At the PBEsol on HSE06 geometries level, a Ge dangling bond (backed by two O and one Ge) (charge +1; 0.2 Å into the amorphous GeO2 from the interface; nearest its centre are Ge at 0.0 Å, O at 1.7 Å and O at 1.8 Å) in a stack of GeO2 on Ge(001) (model 2) (remark: atoms' shifts narrowly missed their lab check; one small model of the interface) shows a defect-induced initial-state ΔEB(Ge 2p) for one atom at a distance of 0.0 Å from the defect center of 0.93 eV, a defect-induced initial-state ΔEB(O 1s) for one atom at a distance of 1.7 Å from the defect center of 0.81 eV, a defect-induced initial-state ΔEB(O 1s) for one atom at a distance of 1.8 Å from the defect center of 0.65 eV, a defect-induced initial-state ΔEB(O 1s) for one atom at a distance of 1.9 Å from the defect center of 1.54 eV, a defect-induced initial-state ΔEB(Ge 2p) for one atom at a distance of 2.4 Å from the defect center of 0.53 eV and a defect-induced initial-state ΔEB(Ge 2p) for one atom at a distance of 2.7 Å from the defect center of 0.78 eV.